Simulation summary

GaCl in C2/m, +3.6% shear strain between [100] and [010]
functional: MACE-MPA-0+D3(BJ) (machine-learned potential)
remark: doubtful: it relaxed to a cell whose proportions differ from the given one's by over 8%; without LO-TO splitting
top optical phonon: 326 cm⁻¹

orthorhombic Cd₃Zn₂Se₂Te₃ in Imm2
functional: Stillinger-Weber (force field)
remark: without LO-TO splitting
top optical phonon: 305 cm⁻¹

tetragonal ZrZnGa₂ in P4/mmm
functional: PET-OMat-S (machine-learned potential)
lowest optical phonon at the zone centre (negative if imaginary): 117.6 cm⁻¹

orthorhombic Sr₄NiPtCu₂P₄ in Imm2, under biaxial strain of +1% in the (001) plane
functional: HSE06
volume: 21.1 Å³ per atom